First-principles data

formula, symmetry, theory, PBEsol E_g of the non-f bands at the Hubbard-I valence [eV]
Ba2SmTaO6, R-3, GGA-PBEsol, 3.6
YbNbN2, R-3m, GGA-PBEsol, 0.0
Nd2Ti2O7, P21, GGA-PBEsol, 2.9